At the HSE level, the lithium interstitial next to zinc-site copper in zincite (zinc monoxide) (charge +1, spin 1/2, about C1 symmetry, nucleus: Zn with 4 O at 1.90 to 2.03 Å and 1 Li at 2.42 Å, 3.49 Å from the atom with the most spin) (remark: the isotropic part lacks core polarization) shows an a_iso(⁶⁷Zn) of -2.10 MHz and an axial hyperfine parameter b(⁶⁷Zn) (where A∥ = a + 2b) of -0.15 MHz.